- aqueous conversion of [Hf(H3SiO4)2(OH)3(H2O)]⁻ (octahedral, singlet, ligand bound by 2 O, protonated at O ×6) to [Hf(H3SiO4)2(OH)3]⁻ (trigonal bipyramidal, singlet, ligand bound by 2 O, protonated at O ×6), balanced by liquid water; ligand, in any protonation state: silicate: PBE0-D3(BJ)/SMD//B3LYP-D4 with no outer waters (remark: not checked against measurements) standard Gibbs energy change at 25 °C 13.5 kJ/mol
- the aqueous conversion of [Ce(C4H5O6)(H2O)6]³⁺ (square antiprismatic, singlet, ligand bound by 1 alcohol O and 1 carboxyl O, protonated at alcohol O and carboxyl O ×2) to [Ce(C4H5O6)(H2O)7]³⁺ (tricapped trigonal prismatic, singlet, ligand bound by 1 alcohol O and 1 carboxyl O, protonated at alcohol O and carboxyl O ×2), balanced by liquid water; ligand, in any protonation state: L-tartrate: ωB97M-V/SMD//B3LYP-D4 with 12 explicit outer waters and a learned potential's vibrations (remark: not checked against measurements; unsure by about 10 kJ/mol) standard Gibbs energy change at 25 °C 10.0 kJ/mol
- the aqueous conversion of [Ge(C2H4O2)(OH)(H2O)]⁺ (distorted trigonal pyramidal, singlet, ligand bound by 1 carboxyl O, protonated at carboxyl O) to [Ge(C2H3O2)(H2O)2]⁺ (trigonal pyramidal, singlet, ligand bound by 1 carboxyl O), balanced by liquid water; ligand, in any protonation state: acetate: r²SCAN-D4/SMD//B3LYP-D4 with no outer waters (remark: not checked against measurements) standard Gibbs energy change at 25 °C 13.4 kJ/mol
- the aqueous conversion of [CoI2(H2O)4] (octahedral, quartet) to [CoI2(H2O)2] (tetrahedral, quartet), balanced by liquid water: LC-ωPBE-D3(BJ)/SMD//B3LYP-D4 with no outer waters (remark: not checked against measurements) standard Gibbs energy change at 25 °C -11.3 kJ/mol
- aqueous conversion of [Hf(C2O4)(OH)(H2O)4]⁺ (pentagonal bipyramidal, singlet, ligand bound by 2 carboxyl O) to [Hf(C2O4)(OH)(H2O)5]⁺ (dodecahedral, singlet, ligand bound by 2 carboxyl O), balanced by liquid water; ligand, in any protonation state: oxalate: LC-ωPBE-D3(BJ)/SMD//B3LYP-D4 with no outer waters (remark: not checked against measurements) standard Gibbs energy change at 25 °C 19.1 kJ/mol
- aqueous conversion of [VF5(H2O)]⁻ (octahedral, doublet) to [VF5]⁻ (trigonal bipyramidal, doublet), stoichiometry completed with H₂O(l): LC-ωPBE-D3(BJ)/SMD//B3LYP-D4 with no outer waters (remark: not checked against measurements) standard Gibbs energy change at 25 °C 7.8 kJ/mol
- aqueous conversion of [GeCl2(H2O)] (trigonal pyramidal, singlet) to [GeCl2(H2O)2] (seesaw, singlet), stoichiometry completed with H₂O(l): ωB97M-V/SMD//B3LYP-D4 with 12 explicit outer waters and a learned potential's vibrations (remark: not checked against measurements; unsure by about 10 kJ/mol) standard Gibbs energy change at 25 °C 30.0 kJ/mol
- the aqueous conversion of [Pt(C3H2O4)(OH)2(H2O)2] (octahedral, singlet, ligand bound by 2 carboxyl O) to [Pt(C3H3O4)(OH)3(H2O)2] (octahedral, singlet, ligand bound by 1 carboxyl O, protonated at carboxyl O), balanced by liquid water; ligand, in any protonation state: malonate: LC-ωPBE-D3(BJ)/SMD//B3LYP-D4 with no outer waters (remark: not checked against measurements) standard Gibbs energy change at 25 °C 21.6 kJ/mol
- the aqueous conversion of [Hf(C3H4O3)(H2O)6]²⁺ (dodecahedral, singlet, ligand bound by 1 alcohol O and 1 carboxyl O) to [Hf(C3H5O3)(OH)(H2O)4]²⁺ (pentagonal bipyramidal, singlet, ligand bound by 1 alcohol OH and 1 carboxyl O, protonated at coordinated alcohol O), balanced by liquid water; ligand, in any protonation state: L-lactate: ωB97M-V/SMD//B3LYP-D4 with no outer waters (remark: not checked against measurements) standard Gibbs energy change at 25 °C -4.7 kJ/mol
- the aqueous conversion of [Hf(C6H5O7)(H2O)5]⁺ (square antiprismatic, singlet, ligand bound by 1 alcohol O and 2 carboxyl O, protonated at carboxyl O) to [Hf(C6H5O7)(H2O)4]⁺ (capped trigonal prismatic, singlet, ligand bound by 1 alcohol O and 2 carboxyl O, protonated at carboxyl O), balanced by liquid water; ligand, in any protonation state: citrate: LC-ωPBE-D3(BJ)/SMD//B3LYP-D4 with no outer waters (remark: not checked against measurements) standard Gibbs energy change at 25 °C -0.9 kJ/mol
- aqueous conversion of [Sr(HSO4)(H2O)7]⁺ (square antiprismatic, singlet, ligand bound by 1 sulfuryl O, protonated at sulfuryl O) to [Sr(HSO4)(H2O)6]⁺ (dodecahedral, singlet, ligand bound by 2 sulfuryl O, protonated at sulfuryl O), balanced by liquid water; ligand, in any protonation state: sulfate: ωB97M-V/SMD//B3LYP-D4 with no outer waters (remark: not checked against measurements) standard Gibbs energy change at 25 °C 1.9 kJ/mol
- the aqueous conversion of [Fe(C7H6N2)(H2O)5]³⁺ (octahedral, sextet, ligand bound by 1 ring N, protonated at ring N) to [Fe(C7H6N2)(H2O)6]³⁺ (pentagonal bipyramidal, sextet, ligand bound by 1 ring N, protonated at ring N), balanced by liquid water; ligand, in any protonation state: benzimidazole: LC-ωPBE-D3(BJ)/SMD//B3LYP-D4 with no outer waters (remark: not checked against measurements) standard Gibbs energy change at 25 °C 54.8 kJ/mol